{"formula": "Ge2WCrTe6", "case": "two-dimensional structure, isotropic in-plane strain of +1.2%", "xc": "GGA-PBEsol", "remark": "doubtful", "work function [eV]": 4.7}
{"formula": "orthorhombic K2BaSi4", "sg": "Ima2", "case": "+1.5% (001) biaxial strain, out-of-plane dimension fixed", "xc": "HSEsol", "calculated smallest direct gap [eV]": 1.878}
{"formula": "rhombohedral Ge2SiC", "sg": "R3m", "xc": "LDA", "energy of formation [eV/atom]": 0.4}
{"formula": "orthorhombic TiMoAl4", "sg": "F222", "xc": "GGA-PBE", "density [g/cm³]": 4.346, "mean distance to the nearest neighbour [Å]": 2.694, "lattice constant a [Å]": 5.031, "lattice constant b [Å]": 8.372, "lattice constant c [Å]": 9.136, "mean distance from the Mo site to its 10 nearest neighbours [Å]": 2.785}
{"formula": "cubic CsRbSnCl6", "sg": "F-43m", "xc": "PET-OMat-S (machine-learned potential)", "energy of formation [eV/atom]": -1.7}
{"formula": "tetragonal SrAl2TiO6", "sg": "I-42m", "xc": "rigid-ion Morse (force field)", "remark": "doubtful: it relaxed to a cell whose proportions differ from the given one's by over 8%; without LO-TO splitting", "top optical phonon [cm-1]": 877}
{"formula": "KNbO3", "sg": "Pm-3m", "case": "-1.6% uniaxial strain along [111]", "xc": "GW (G₀W₀@PBE)", "calculated band gap [eV]": 2.4}
{"formula": "rhombohedral ordered Al0.2Sc0.8N", "sg": "R-3m", "case": "+2% (0001) biaxial strain, out-of-plane dimension fixed", "xc": "GGA-PBEsol", "remark": "doubtful: the gap is so narrow that the bands may be crossed or inverted", "calculated smallest direct gap [eV]": 1.301}
{"formula": "monoclinic CuZn5O6", "sg": "Cm", "xc": "GGA-PBE", "energy of formation [eV/atom]": -1.2}
{"formula": "tetragonal Nb2S5", "sg": "I4/mmm", "xc": "GFN1-xTB (tight binding)", "density of states within about 0.2 eV of the Fermi level [states/eV per atom]": 0.692}
{"formula": "NbTi3O8", "sg": "C2/m", "xc": "LAK", "remark": "doubtful", "density of states within about 0.4 eV of the Fermi level [states/eV per atom]": 0.360}
{"formula": "Ga2NP", "sg": "Cm", "xc": "GGA-PBEsol", "shortest distance from P to its first shell of neighbours [Å]": 2.273, "longest distance from P to its first shell of neighbours [Å]": 2.407}
{"formula": "cubic NiFe", "sg": "Pm-3m", "xc": "optB88-vdW", "density of states within about 0.2 eV of the Fermi level [states/eV per atom]": 1.577, "spin polarisation near the Fermi level [%]": -82.17, "largest spin moment on one atom [μB]": 2.734, "experimental value": "Fe0.5Ni0.5 (alloy, Fm-3m): ordered moment 2.54 μB (single crystal, for Fe, 300 K, disordered, neutron scattering)"}
{"formula": "Ba2InNbO6", "sg": "Amm2", "xc": "SevenNet-0 (machine-learned potential)", "remark": "without LO-TO splitting", "top optical phonon [cm-1]": 709}
{"formula": "ordered PbS0.5Se0.5", "case": "two-dimensional structure", "xc": "LAK", "remark": "doubtful", "hole mass (harmonic mean over directions) [m_e]": 0.213}
{"formula": "cubic Y3Ni6Si2", "sg": "Im-3m", "xc": "GGA-PBEsol", "remark": "doubtful: the average over energy may be far from the value at the Fermi level itself, and can even change the other way", "density of states within about 0.4 eV of the Fermi level [states/eV per atom]": 0.778}
{"formula": "HgZnTe2", "sg": "R3m", "case": "+2% biaxial strain in the (0001) plane", "xc": "GGA-PBEsol", "remark": "without LO-TO splitting", "top optical phonon [cm-1]": 172}
{"formula": "CdHgSTe", "sg": "P3m1", "xc": "GGA-PBE", "bulk modulus [GPa]": 39}
{"formula": "layered LiNiO2", "sg": "R-3m", "case": "-0.8% biaxial strain in the (0001) plane", "xc": "PET-OMat-S (machine-learned potential)", "energy relative to the unstrained cell [meV/atom]": 1.029, "mean in-plane stress, positive in tension [GPa]": -2.398}
{"formula": "orthorhombic Ba2CdGeO5", "sg": "Pmm2", "xc": "GGA-PBE", "energy of formation [eV/atom]": -1.8}
{"formula": "hexagonal Co2AgPd", "sg": "P-6m2", "case": "uniaxial [1-100] strain of +1.6%", "xc": "GGA-PBE", "volume [Å³/atom]": 14}
{"formula": "monoclinic YScIn2N4", "sg": "P2/m", "case": "ε = +1% along [100], all other strain components zero", "xc": "GGA-PBE", "calculated smallest direct gap [eV]": 2.116}
{"formula": "monoclinic Ti3MoSi4", "sg": "Pm", "xc": "GGA-PBE", "remark": "doubtful: it includes the strain energy of another functional's geometry", "energy of formation [eV/atom]": -0.6}
{"formula": "tetragonal KLaRu2O6", "sg": "I-42m", "case": "+1.5% isotropic strain within the (001) plane", "xc": "r²SCAN", "strain normal to the (001) plane [%]": -1.037}
{"formula": "trigonal Cu3Fe3SSe5", "sg": "P3m1", "case": "+1% isotropic strain within the (0001) plane", "xc": "rev-vdW-DF2", "density of states within about 0.4 eV of the Fermi level [states/eV per atom]": 0.739, "spin polarisation near the Fermi level [%]": -24.06, "largest spin moment on one atom [μB]": 3.054, "energy relative to the unstrained cell [meV/atom]": 1.511, "mean in-plane stress, positive in tension [GPa]": 1.325}
{"formula": "chrysoberyl (beryllium aluminum oxide)", "case": "shear strain of +2.25% between the [001] and [100] directions", "xc": "SevenNet-0 (machine-learned potential)", "energy relative to the unstrained cell [meV/atom]": 1.664, "shear stress [GPa]": 2.833}
{"formula": "tetragonal TiRu", "sg": "P4/nmm", "case": "lattice fixed to that of TiCu", "xc": "r2SCAN+rVV10", "density of states within about 0.2 eV of the Fermi level [states/eV per atom]": 0.728, "mean Fermi velocity [10⁵ m/s]": 3.607}
{"formula": "tetragonal LiLaAg4Ge4", "sg": "P4mm", "xc": "GGA-PBEsol", "density of states within about 0.2 eV of the Fermi level [states/eV per atom]": 0.435}
{"formula": "LiGaSe2", "sg": "Pmn21", "xc": "revPBE", "remark": "doubtful: it includes the strain energy of another functional's geometry", "energy relative to the I-42d order [meV/atom]": 76.28}
{"formula": "monoclinic YGaAlN3", "sg": "Cm", "xc": "MACE-MPA-0 (machine-learned potential)", "remark": "without LO-TO splitting", "top optical phonon [cm-1]": 675}
{"formula": "monoclinic ordered Ge0.8125Si0.1875", "sg": "Cm", "case": "uniaxial [010] strain of -0.5%", "xc": "PET-OMAD-S (machine-learned potential)", "energy relative to the unstrained cell [meV/atom]": 0.206, "uniaxial stress, positive in tension [GPa]": -0.575}
{"formula": "orthorhombic ordered ScGa0.5Al0.5", "sg": "Cmmm", "case": "+2.4% (100) biaxial strain, out-of-plane dimension fixed", "xc": "PET-OMAD-S (machine-learned potential)", "energy relative to the unstrained cell [meV/atom]": 11.30, "mean in-plane stress, positive in tension [GPa]": 3.868}